Computed values

Crystal & Symmetry & Case & Method & Remark & Result \\
\hline
MnYMg₁₄ & P6̄m2, No. 187 & neutral Mg vacancy (V_{Mg}) (next to 10 Mg and 2 Y), 32-atom cell, from the pure elements & AM05 & doubtful: it includes the strain energy of another functional's geometry & defect formation energy 0.90 eV \\
Ti3Pd5 & P4/mmm & - & HISS & - & density of electronic states g(E) within roughly 0.4 eV on either side of the Fermi level 0.447 states/eV per atom \\
orthorhombic CrSeI & Pmmn & two-dimensional structure, 1-layer-thick film & rVV10 & - & CBM effective mass 0.49 m₀ \\
monoclinic Ni$_{5}$Co$_{5}$Cu & Cm & - & PBEsol & - & formation energy per atom 0.03 eV per atom \\
BeZn3Se4 & R3m & (11-20) surface, 9.7 Å film & PET-OMat-S (machine-learned potential) & - & γ$_{surf}$ 0.28 J/m² \\
(11-20)-oriented rhombohedral ordered Cd$_{0.25}$Zn$_{0.75}$S surface & R3m & 7.7 Å thick film & PBEsol & - & γ$_{surf}$ 0.42 J/m² \\
LaInZnTe3 & P21/m & - & mBJ & - & CBM effective mass 0.32 m₀ \\
orthorhombic AgCu$_{2}$PS$_{4}$ & Pmn2$_{1}$ & Ag-site Pb, site fraction 1/4 & r²SCAN & - & energy of substitution 1.10 eV \\
D88 Zr$_{5}$Si$_{3}$ & - & Si-site Co, site fraction 1/12 & PET-OMat-S (machine-learned potential) & - & energy of substitution 2.28 eV \\
trigonal CsLiHgF$_{6}$ & P312 & neutral Li self-interstitial, 27-atom host supercell & HSE12s & doubtful: the cells may differ in a second way, such as a distortion that only some of them made, so their differences needn't come from the stated change & density of electronic states g(E) within roughly 0.4 eV on either side of the Fermi level 0.297 states/eV per atom \\
rhombohedral Al$_{4}$Zr$_{2}$C$_{5}$ & R-3m & Zr-site Mo, site fraction 1/6 & r²SCAN & - & a-axis length 3.322 Å; lattice parameter c 40.91 Å; average of the 6 shortest interatomic distances from the doping site 2.311 Å; per-atom volume change ΔV/V$_{0}$ -1.508 % \\
triclinic Mn$_{2}$FePtNi$_{4}$Pd$_{4}$ & P1 & - & r²SCAN & - & total magnetic moment per atom 1.30 Bohr magnetons per atom \\
(10-10)-oriented hexagonal Mg$_{3}$Y$_{3}$Zn$_{2}$Al surface & P-62m & 6.6 Å thick film & r²SCAN & - & work function φ 3.16 eV \\
orthorhombic ordered InAs$_{0.5}$Sb$_{0.5}$ & Pmc2$_{1}$ & - & PBEsol & - & mean atomic volume 31.3 Å^3/atom \\
tetragonal Nb$_{3}$B$_{2}$ & P4/mbm & Nb-site Ga (12-fold site), site fraction 1/18 & r²SCAN & - & density of electronic states g(E) within roughly 0.4 eV on either side of the Fermi level 0.320 states/eV per atom \\
tetragonal MoIr$_{2}$Al & P4/mmm & - & HSE06 & - & density of electronic states g(E) within roughly 0.2 eV on either side of the Fermi level 0.193 states/eV per atom; mean Fermi velocity ⟨v$_{F}$⟩ 10.06 10⁵ m/s \\
LuLi₂KSb₂ & P3̄m1, No. 164 & (112̄0)-oriented surface, 6.9 Å film & HSE06 & - & ionization energy 3.98 eV \\
(100)-oriented tetragonal Hf$_{2}$CrSi$_{2}$ surface & P4/mbm & 6.4 Å thick film & r²SCAN & doubtful & work function φ 3.70 eV \\
SiTe & Cmc21 & sheet, 3 layers & r2SCAN+D3(BJ) & - & cleaving energy 0.32 J/m² \\
tetragonal BaSrW$_{2}$O$_{8}$ & I-4m2 & neutral O vacancy (site 2 of 2), 36-atom host supercell & DD-RSH-CAM+SOC & - & calculated maximum gap around the Fermi energy 4.974 eV; calculated energy of the lowest unoccupied state relative to the highest occupied state 4.974 eV \\
Al4P3As & Amm2 & neutral P interstitial, 32-atom cell, from the pure elements & PBEsol+D3(BJ) & doubtful: it includes the strain energy of another functional's geometry & defect formation energy 2.81 eV \\
tetragonal Ca$_{2}$ZnGa$_{4}$Al$_{3}$ & P-4m2 & neutral Ga self-interstitial, 30-atom supercell, referenced to the pure elements & BEEF-vdW & doubtful: it includes the strain energy of another functional's geometry & defect formation energy 2.37 eV \\
orthorhombic AgAu$_{3}$Cu$_{2}$Ga$_{4}$ & Amm2 & - & LDA & - & density of electronic states g(E) within roughly 0.4 eV on either side of the Fermi level 0.293 states/eV per atom \\
La3Co3Bi & P63/m & (0001) surface, 6.3 Å film & PBEsol & - & total magnetic moment per atom 0.00 Bohr magnetons per atom \\